Calculated properties

compound & space group & system & theory & remark & result \\
\hline
an adatom of O on free-standing monolayer 1T-SnSe2 & - & - & HSE & the same atoms are lower as another defect; such sites, shapes and spins missed their lab check & total spin magnetisation (q = +2) 0.0 Bohr magnetons; separation between the O atom and its closest neighbour, Se, for q = +2 1.72 Å; net atomic charge of O from Bader analysis, charge state +2 -1.12 e; total spin magnetisation (q = +1) 1 Bohr magnetons; separation between the O atom and its closest neighbour, Se, for q = +1 1.71 Å; perpendicular height of the O atom above the sheet's outermost atomic plane for q = +1 0.27 Å \\
diamond cubic Si & Fd-3m & Te on Si's site, net spin 1 μB at charge +1 and 0 μB at charge 0 & HSE & from an extrapolated curve; such barriers missed their lab check, and real ones can be far lower & classical electron trapping barrier from configuration-coordinate potential energy curves, defect charge +1 before capture 0.37 eV \\
a free-standing (001) film of 3 cation layers cut from tetragonal (P42/nmc) HfO2 & - & indexed on a 3.6 × 3.6 × 5.2 Å cell, bare, held to its symmetry & HSE06 on r2SCAN+rVV10 geometries & this method missed its lab check; keeps its phase only while its symmetry is held; the k-mesh can miss a band edge & IP (bulk VBM, average of both sides) 8.80 eV \\
amorphous In-Ga-Zn oxide (In:Ga:Zn = 3:1:2) & - & O atom (bonded to 3 In and 1 Ga; 3.36 Å from the defect) at interstitial H (charge -1; as a hydroxyl; nearest metals Zn at 2.5 Å, Ga at 2.6 Å, Zn at 2.6 Å, Zn at 2.6 Å and In at 2.7 Å) & r²SCAN & such values missed their lab check; a learned potential made the glass; it may ionize in a larger cell; metals trap two of the electrons, and in HSE06 such forms are almost never as stable as charge +1; includes a lasting rearrangement of the glass & ¹⁷O quadrupolar coupling constant C_Q 2.80 MHz; asymmetry η$_Q$ of the quadrupole coupling tensor 0.75 \\
AlMe2Cl adsorbed on InP(100)-(2×2), ending in P dimers with one H each & - & coverage 0.72 per nm², reacted: split into AlCH3Cl (on P) and CH3 (on P), 1 Al-C bond opened & r2SCAN+rVV10 & not checked against measurements; counts from the monomer, though the vapour can be largely dimers; other products may be lower & adsorption energy with surface reaction, referenced to the gas-phase molecule (exothermic negative) -2.14 eV \\
dissociative electron attachment to gas-phase CF$_3$SF$_5$ yielding F⁻ and SF$_5$CF$_2$ & - & parent molecule: trifluoromethylsulfur pentafluoride & r2SCAN-D4//ωB97X-D3(BJ) & not checked against measurements & 0 K thermochemical limit for the reaction 1.82 eV \\
CaRhIn & Pnma & structure optimized with r2SCAN, axes chosen so that c > a > b & HSE06 + Boltzmann transport with a constant mean free path & not checked against measurements & transverse ordinary magnetoresistance Δρ/ρ$_0$ (three-axis mean, B × mean free path = 100 T·nm) 3.2 %; transverse ordinary magnetoresistance Δρ/ρ$_0$ (three-axis mean, B × mean free path = 1000 T·nm) 58 %; longitudinal orbital magnetoresistance Δρ/ρ at Bℓ = 100 T nm, averaged over three axes 1.8 %; longitudinal orbital magnetoresistance Δρ/ρ at Bℓ = 1000 T nm, averaged over three axes 28 % \\
MoSi2 & I4/mmm & P on Si's site & PBEsol + defect scattering theory & not checked against measurements; only the initial slope, as a whole at.% may add far less; may not be converged with the cell's size & average residual resistivity per at.% over crystal directions, dilute limit 9.91 μΩ cm per at.% \\
CoSi2 & Fm-3m & fluorite-type structure, under a constant hydrostatic pressure of 8 GPa, in tension along [100], other stresses relaxed, stress and strain counted from the hydrostatic state & r²SCAN & run without spin, though a magnetic state lies lower at the highest stress; past the first instability in r2SCAN & volume strain ε$_V$ in tension at ε = 15% 3.9 %; volume strain ε$_V$ in tension at ε = 17.5% 4.6 %; volume strain ε$_V$ in tension at ε = 20% 5.5 %; volume strain ε$_V$ in tension at ε = 22.5% 6.5 %; volume strain ε$_V$ in tension at ε = 25% 7.6 %; volume strain ε$_V$ in tension at ε = 27.5% 8.8 % \\
CaAg & Cmcm & - & r²SCAN & not checked against measurements & aa component of the squared intraband plasma frequency, (ħω_p,aa)² 19.5 eV²; b-axis Drude plasma energy squared 21.5 eV²; cc component of the squared intraband plasma frequency, (ħω_p,cc)² 35.9 eV² \\
amorphous Si3N4 with 4.3 NH2 and 4.3 NH per nm² & - & etch step (*N)3SiF + HF(g) → (*N)2SiF2 + *NH (HF breaking the Si-N back bond, with a neighbouring group of the surface as the proton's relay), at the Si that starts bonded to F at 1.61, N at 1.74, N at 1.74 and N at 1.75 Å, whose 1.74 Å bond breaks, 1.16 nm² cell & HSE06-D3(BJ)//r2SCAN+rVV10 & one patch of a glass that a learned potential made; one site of one small amorphous model; the saddle covers only a later part of the step; the surface is metastable, as it has a lower form & calculated electronic band gap of the thin slab in the transition structure, with surface states included 4.53 eV \\
ruthenium (0001) surface, bare before adsorption, with 23.8 × 10¹⁴ H atoms/cm² adsorbed & - & surface unit cell of 0.76 nm² & r2SCAN+rVV10 & this method missed its lab check on level shifts & E$_{vac}$ − E$_F$ 4.76 eV; ΔΦ relative to the unmodified surface -0.32 eV \\
rutile (TiO$_2$) & - & interstitial H ($\mathrm{H_{i}}$), charge 0, spin 1/2, about C1 symmetry, nucleus: Ti with 6 O at 1.97 to 2.12 Å, with the most spin & PBEsol on HSE06 geometries & hardly checked against measurements for such a metal; much of the isotropic part may be the PAW potential's error; the orbital term is left out, and may be large & ⁴⁷Ti Fermi contact term a$_{iso}$ 13.9 MHz \\
surface step TaI$_5$* + H* ⟶ TaI$_4$* + HI* on TaSi$_2$(10-12) terminated by Si & - & - & harmonic transition-state theory on optB88-vdW//rev-vdW-DF2 & the same calculation in rev-vdW-DF2 missed its lab check on barriers; the barrier may be far too high, as the path may not begin at the reactant's lowest pose; only an estimate, as no saddle converged & log10 k$_{fwd}$ (s⁻¹ per site, unit coverages) at 200 °C -10.3; log10 k$_{fwd}$ (s⁻¹ per site, unit coverages) at 300 °C -6.1; log10 k$_{fwd}$ (s⁻¹ per site, unit coverages) at 400 °C -3.2; log10(k$_{rev}$/s⁻¹) at 300 °C, per site at unit coverages -4.8 \\
reaction (CH$_2$SiH$_3$)$_2$(g) + e⁻ → SiH$_3$CH$_2$CH$_2$(g) + SiH$_3$⁻(g) & - & parent molecule: 1,4-disilabutane & CCSD(T)//ωB97X-D3(BJ) & not checked against measurements & 0 K thermochemical limit for the reaction 2.13 eV \\
ionizing collision of an electron with a free GeCl$_2$Br molecule producing GeClBr + Cl⁺ + 2e & - & - & B2GP-PLYP-D3(BJ)//ωB97X-D3(BJ) & not checked against measurements & 0 K thermochemical limit for the reaction 14.85 eV \\
amorphous In-Ga-Zn oxide (In:Ga:Zn = 10:1:1) & - & O atom (bonded to 4 In; 3.06 Å from the defect) at an O vacancy (charge +2; the missing O was bonded to 3 In and 1 Zn; nearest metals In at 2.5 Å, In at 2.5 Å, In at 2.6 Å, Zn at 2.7 Å and In at 3.3 Å) & r²SCAN & not checked against measurements; a learned potential made the glass; without the cell's charged background, about 0.2 eV higher per unit of positive charge; with the core hole its sign may differ & O 1s binding energy shift in the initial-state approximation, relative to the O mean in the pristine film -0.19 eV; initial-state O 1s core-level binding energy shift relative to the same atom in the defect-free structure -0.04 eV \\
the gas-phase dissociative ionization e⁻ + RuCp(allyl) → Ru(allyl) + Cp⁺ + 2 e⁻ & - & - & B2GP-PLYP-D3(BJ)//ωB97X-D3(BJ) & not checked against measurements & 0 K thermochemical limit for the reaction 12.84 eV \\
amorphous In-Zn oxide (In:Zn = 1:2) & - & In atom (neighbours O at 2.09, 2.13, 2.16, 2.20 and 2.21 Å; nearest metal Zn at 3.14 Å; 2.42 Å from the defect) at an O vacancy (charge +1; the missing O was bonded to 3 In and 2 Zn; nearest metals Zn at 1.8 Å, In at 2.2 Å, In at 2.4 Å, Zn at 2.5 Å and In at 2.7 Å) & r²SCAN & not checked against measurements; a learned potential made the glass; it may ionize in a larger cell; this method's Ga and In couplings were 30 to 70% too small in two measured radicals; the isotropic part lacks core polarization; this form is never the stable one in HSE06 & A$_{iso}$(¹¹⁵In) 85.0 MHz; smallest-magnitude eigenvalue of the In-115 hyperfine matrix 81.0 MHz; A$_{mid}$(¹¹⁵In) (hyperfine principal value of intermediate magnitude) 82.0 MHz; ¹¹⁵In hyperfine interaction along the principal axis of strongest coupling 91.0 MHz \\
gaseous La(vinyl)Cl2 & - & name: dichloro(vinyl)lanthanum & ωB97M-V//ωB97X-D3(BJ) & - & C 2p AO contribution to the ionized MO (vertical ionization) 58 %; La 5d AO contribution to the ionized MO (vertical ionization) 13 %; H 1s AO contribution to the ionized MO (vertical ionization) 10 %; C 2s AO contribution to the ionized MO (vertical ionization) 8 %; Cl 3p AO contribution to the ionized MO (vertical ionization) 4 %; proportion of the orbital vacated on vertical ionisation lying outside the occupied shells of the free atoms 4 % \\
gaseous ZnMe(NC4H8)⁻ & - & doublet, anion of: methyl(pyrrolidino)zinc & ωB97X-D3(BJ) & the ion is at best metastable & Zn Hirshfeld charge -0.01 e; methyl ligand Hirshfeld charge q(Me) -0.42 e; Hirshfeld charge on the pyrrolidino ligand -0.57 e; Hirshfeld spin population on the Zn atom 0.73; Hirshfeld spin population on the methyl ligand 0.14; Hirshfeld spin population on the pyrrolidino ligand 0.13 \\
In-substituted 3C-SiC (F-43m, 1.56% of the C sublattice, dopant concentration 7.6×10²⁰ cm⁻³) & - & periodically repeated neutral dopants, lattice constants fixed at the undoped r2SCAN values, no SOC & r²SCAN & not checked against measurements & fraction of the conduction band edge state on indium 2.5 %; exchange splitting of the conduction band minimum (minority minus majority spin) 0.009 eV \\
a-SiO$_2$ with a Si-CH$_3$ coverage of 4.1 nm⁻² & - & reaction MoOCl4 → MoOCl4* (with its Mo=O added across a bond of the surface's Si, which opens), 1.45 nm² surface unit cell & r2SCAN+rVV10 & not checked against measurements; may include the release of crowding strain; one patch of a glass that a learned potential made; the slab may have a lower form & ΔE$_{rxn}$ (separated reactants → adsorbed products) 0.18 eV \\
a-In–Ga–Zn–O with cation ratio In:Ga:Zn = 5:1:3 & - & In atom (neighbours O at 2.09, 2.12, 2.14, 2.17 and 2.29 Å; nearest metal In at 3.03 Å; 2.27 Å from the defect) at an O vacancy (charge +1; the missing O was bonded to 4 In; nearest metals In at 2.0 Å, In at 2.0 Å, In at 2.3 Å, In at 3.6 Å and In at 3.7 Å) & LAK on r2SCAN geometries & a learned potential made the glass; it may ionize in a larger cell; this form is never the stable one in HSE06 & s contribution to the local spin moment in the PAW sphere 0.011 electrons; p-orbital spin population in the atom's PAW sphere 0.018 electrons; on-site d spin population (PAW sphere) 0.008 electrons \\